Simulation summary

We ran HSE06 on CoCuF$_6$ in R-3 (remark: doubtful) and found that its highest spin magnetic moment among all atomic sites is 3.260 μ_B.

We ran PBEsol on Y5Ru4Ni in P4/mmm and found that its lowest optical phonon frequency at Γ (imaginary shown as negative) is 41.88 cm⁻¹.

We ran MACE-MPA-0 (machine-learned potential) on Sr$_2$SbNO$_3$ in Cmcm and found that its ΔE$_f$ is -1.9 eV atom⁻¹.

We ran r²SCAN+SOC on SrIr$_2$Ge$_2$ in I4/mmm and found that its V/N is 19 A^3/atom.

When LaRh$_4$Hg in F-43m is calculated with BEEF-vdW, the ΔE$_f$ is -0.3 eV atom⁻¹.

We ran HSE06 on Sc$_5$Rh$_6$Ga in Immm (remark: doubtful: it includes the strain energy of another functional's geometry) and found that its ΔE$_f$ is -1.2 eV atom⁻¹.

We ran WC on CsBe$_2$I$_5$ in C2 and found that its calculated largest eigenvalue gap in the neighborhood of the Fermi level is 4.087 eV and its calculated energy gap between occupied and unoccupied states is 4.087 eV.

When TaCrAlC in P6$_3$mc is calculated with PET-OMat-S (machine-learned potential), the compression modulus is 159 GPa.

When Ru$_2$IrCuAl$_2$ in P4/mmm is calculated with PET-MAD-S 1.6 (machine-learned potential), the V/N is 13 A^3/atom.

We ran PBEsol on the (010) surface of Ca2Ga3Al in Cm (4.5 Å film) (remark: doubtful) and found that its DOS within ~0.2 eV of E$_F$ is 0.888 states/eV per atom.

When a neutral In-on-Au antisite in Au4In in C2/m (30-atom cell, Au-rich) is calculated with SCAN+rVV10 (remark: doubtful: it includes the strain energy of another functional's geometry), the defect formation energy is 0.3 eV.

We ran r²SCAN on the (0 0 1) face of MnIr$_4$ in I4/m (3.8 Å slab) (remark: not the ground state) and found that its specific surface energy is 2.8 J/m^2.

We ran r²SCAN+SOC on ditantalum silicide in I4/mcm and found that its DOS within ~0.4 eV of E$_F$ is 0.491 states/eV per atom.

When the (1 0 1) face of indium monobismuthide in P4/nmm (10.4 Å slab) is calculated with vdW-DF3-opt1 (remark: doubtful: it includes the strain energy of another functional's geometry), the specific surface energy is 0.5 J/m^2.

When the (0 0 1) face of V$_4$SbSe$_8$ in F-43m (5.1 Å slab) is calculated with optPBE-vdW, the DOS within ~0.2 eV of E$_F$ is 0.509 states/eV per atom, the spin polarisation near the Fermi level is 82.20 % and the highest spin magnetic moment among all atomic sites is 1.802 μ_B.

We ran TM on the (001) surface of CoS2Cl2 in C2/m (7.0 Å film) (remark: doubtful: it includes the strain energy of another functional's geometry) and found that its specific surface energy is 0.5 J/m^2.

When Sc3Ni2In4 in P-6 is calculated with PBEsol, the DOS within ~0.4 eV of E$_F$ is 0.431 states/eV per atom.

We ran r²SCAN on the (0 0 1) face of Hf$_8$Al in I4/mmm (6.4 Å slab) and found that its specific surface energy is 1.9 J/m^2.

When the (10-10) face of In$_2$GaN$_3$ in P-3m1 (11.0 Å slab) is calculated with TASK, the workfunction is 5.1 eV.

When MnPtS$_4$ in P2/m is calculated with HSE06, the highest spin magnetic moment among all atomic sites is 3.498 μ_B.

We ran optB88-vdW on Bi$_{Ca}$ (site 3 of 3) in Ca$_5$ZnO$_6$ in C2/m (1 of 20 replaced) (remark: doubtful: it includes the strain energy of another functional's geometry) and found that its substitution energy E$_{sub}$ is 6.5 eV.

When Tl3K2RbI6 in No. 12 is calculated with TPSS, the ΔE$_f$ is -1.2 eV atom⁻¹.

We ran HSE06 on the (11-20) face of FePt$_2$Au in R-3m (5.5 Å slab) and found that its workfunction is 4.9 eV.

When BaNiCu2 in R3m is calculated with MS0 (remark: doubtful: it includes the strain energy of another functional's geometry), the ΔE$_f$ is 0.0 eV atom⁻¹.

When the (0 0 1) face of ordered Hf$_{0.5}$Zr$_{0.5}$Ga in I-4m2 (10.1 Å slab) is calculated with r²SCAN, the specific surface energy is 1.6 J/m^2.

When RbHgTlCl$_6$ in P312 is calculated with PBEsol, the unit cell dimension a is 6.823 Å, the lattice parameter c is 7.189 Å, the density ρ is 4.028 g/cm³, the mean nearest-neighbor separation is 2.685 Å and the minimum distance between any two atoms is 2.603 Å.

When Ga$_{Sn}$ (site 2 of 3) in Ca$_2$AgZn$_3$Sn$_4$ in C222 (1 of 12 replaced) is calculated with r²SCAN, the unit cell dimension a is 6.308 Å, the lattice constant b is 6.352 Å, the lattice parameter c is 11.55 Å, the average distance from the impurity site to the 4 nearest atoms is 2.621 Å and the volume change per atom is -1.873 %.

When the (1 0 1) face of Mn$_2$GeSe$_4$ in I-42m (5.1 Å slab) is calculated with HSE06 (remark: not the ground state), the magnetization M is 1.4 μB/atom.

We ran PBEsol on the (10-11) face of V$_4$Cr in R-3m (13.8 Å slab) and found that its specific surface energy is 3.1 J/m^2.

When Br$_{C}$ (5-fold site) in rhombohedral tetraaluminium tricarbide (1 of 27 replaced) is calculated with OFR2 (remark: doubtful: it includes the strain energy of another functional's geometry), the substitution energy E$_{sub}$ is 5.2 eV.

We ran HSE06 on Ag3Hg2In3Te8 in P-4 and found that its ΔE$_f$ is -0.4 eV atom⁻¹.

When a nanosheet of HfSnS$_4$ in Pmc2$_1$ (1-layer slab) is calculated with HSE06+BSE, the exciton binding energy (lowest direct state) is 0.588 eV and the spectral position of the lowest-energy bright exciton is 1.378 eV.